First-principles data

The point defect Au_{Si} in zinc blende Si₀.₅Ge₀.₅ [#216] (an ordered alloy, charge +1, spin 1, about C1 symmetry, nucleus: Ge with 3 Si at 2.39 to 2.40 Å and 1 Au at 2.50 Å, 2.5 Å from the atom with the most spin) was studied in DD-PBE0 on HSE06 geometries (remark: the ground state is unsure; the isotropic part lacks core polarization), where its isotropic ⁷³Ge hyperfine constant equals -16.2 MHz and its uniaxial part (A∥ − A_iso)/2 of the Ge-73 hyperfine tensor equals -5.98 MHz.